crystal & system & functional & quadrupole coupling eQVzz/h of ²⁷Al [MHz] & field-gradient asymmetry η & net spin on the atom (in its Voronoi cell) [electrons] & net s spin on the atom (in its PAW sphere) [electrons] & net p spin on the atom (in its PAW sphere) [electrons] \\
\hline
corundum (alumina) & Mo interstitial defect, charge +2, spin 1, about S6 symmetry, nucleus: Al with 6 O at 1.79 to 2.13 Å, 2.3 Å from the atom with the most spin, mean of 2 alike & HSE & -7.21 & 0.00 & 0.000 & -0.004 & -0.004 \\